Calculated properties

1. tetragonal TaVSn2 intermetallic (space group I4mm, #107), external pressure of 3 GPa: r²SCAN cell volume per atom 20.2 Å³/atom
2. tetragonal gold zinc tin telluride (Au2ZnSnTe4) (space group I-4, #82): LDA cell volume per atom 30.0 Å³/atom